DFT results

We ran r2SCAN+rVV10 on rhombohedral Sr$_{3}$P$_{2}$O$_{8}$ (0001) with a tetragonal Ba$_{4}$As$_{2}$O (101) overlayer and found that its interface dipole is 1.15 eV.